Calculated properties

We ran GGA-PBEsol on the (10-11) surface of LuInO3 (R-3) (9.2 Å film) and found that its ionization potential is 5.1 eV. We ran PBE0@PBE on a sheet of GaAsP2 (Cm) (1 layer) (remark: doubtful) and found that its ionization potential is 6.3 eV. We ran PBE+rVV10L on a freestanding sheet of Sn3S2Se4 (#12) (thickness 1 layer) and found that its ionization potential is 6.0 eV. When the (110) surface of tetragonal SiS2 (I-42d) (10.0 Å film) is calculated with HSE06@PBE, the ionization potential is 7.5 eV. When the (11-20) surface plane of MgZn2Te3 (#156) (film 8.7 angstroms in thickness) is calculated with SCAN, the ionization potential is 5.6 eV. When a freestanding sheet of In2SSe2 (#8) (thickness 1 layer) is calculated with LDA (remark: doubtful), the ionization potential is 6.4 eV. We ran LDA on the (11-20) surface of InAl2BP4 (P3m1) (5.6 Å film) and found that its ionization potential is 5.2 eV. We ran r²SCAN on the (11-20) surface plane of BeGePAs (#160) (film 9.5 angstroms in thickness) and found that its ionization potential is 5.2 eV. When the (100) surface plane of Pb2SSe (#31) (film 4.3 angstroms in thickness) is calculated with HSEsol, the ionization potential is 5.3 eV. When the (110) surface of SnSi3 (C2/m) (7.7 Å film, hydrogen-capped) is calculated with GGA-PBEsol, the ionization potential is 5.0 eV. We ran GGA-PBE on a freestanding sheet of BiSbTe3 (remark: doubtful) and found that its ionization potential is 5.0 eV. When the (100) surface plane of Ga3P2As (#119) (film 3.9 angstroms in thickness) is calculated with LDA, the ionization potential is 5.5 eV. When the (11-20) surface of LaY3O6 (P3m1) (3.7 Å film) is calculated with HSE06+D3(BJ), the ionization potential is 5.3 eV. When the (110) surface plane of GeSe2 (#122) (film 15.0 angstroms in thickness) is calculated with LAK, the ionization potential is 6.5 eV. When the (010) surface plane of Cd2Zn2Se3Te (#8) (film 8.4 angstroms in thickness) is calculated with GGA-PBEsol, the ionization potential is 5.6 eV. We ran GGA-PBE on the (001) surface of NaBiSe2 (Fd-3m) (6.0 Å film) and found that its ionization potential is 4.9 eV. When the (100) surface plane of Cd3SSeTe (#44) (film 4.4 angstroms in thickness) is calculated with GGA-PBE, the ionization potential is 5.4 eV. When the (11-20) surface plane of Al2PSb (#160) (film 8.3 angstroms in thickness) is calculated with GGA-PBE, the ionization potential is 5.1 eV. When the (100) surface plane of InAlO3 (#12) (film 19.2 angstroms in thickness) is calculated with GGA-PBE, the ionization potential is 6.6 eV. When a film with its surfaces parallel to the (110) planes of ZnSe (ca. 8 Å thick, outermost selenium exchanged for oxygen) is calculated with HSE, the ionization potential is 6.0 eV. When the (100) surface of GeHfO4 (Cmmm) (6.6 Å film) is calculated with GGA-PBE, the ionization potential is 8.0 eV. We ran r²SCAN on the (010) surface of ThTi2O6 (C2/m) (3.8 Å film) and found that its ionization potential is 7.3 eV. We ran rev-vdW-DF2 on a freestanding sheet of 10H-PbI2 (#156) (3-layer-thick film) and found that its ionization potential is 6.4 eV. We ran PBE+D3(BJ) on a sheet of W2S3Te (Pmn21) (1 layer) (remark: doubtful) and found that its ionization potential is 4.8 eV. We ran TPSS on the (100) surface plane of BAl2As2Sb (#44) (film 7.8 angstroms in thickness) and found that its ionization potential is 5.3 eV. We ran GGA-PBE on the (101) surface plane of CaCdF4 (#123) (film 9.5 angstroms in thickness) and found that its ionization potential is 8.0 eV. We ran GGA-PBEsol on a film with its surfaces parallel to the (100) planes of Al5P3As2 (≈8-Å-thick layer, film plane {110} in the underlying cubic frame, outermost As exchanged for Sb) and found that its ionization potential is 5.4 eV. When the (110) surface plane of cubic InP (#216) (film 18.7 angstroms in thickness) is calculated with r²SCAN, the ionization potential is 5.4 eV. When it is measured, the ionisation energy is 5.69 eV ((110) face, photothreshold). We ran rev-vdW-DF2 on the (100) surface plane of matlockite-type PbFBr (film 8.3 angstroms in thickness) and found that its ionization potential is 6.6 eV. When a freestanding sheet of ReAg2Cl6 (#148) (2-layer-thick film) is calculated with LDA, the ionization potential is 6.3 eV. We ran GGA-PBE on the (0001) surface plane of ilmenite-type LiNbO3 (#148) (film 18.9 angstroms in thickness) and found that its ionization potential is 6.7 eV. We ran GGA-PBE on a freestanding sheet of MoW3P4Br4 (remark: doubtful) and found that its ionization potential is 3.3 eV.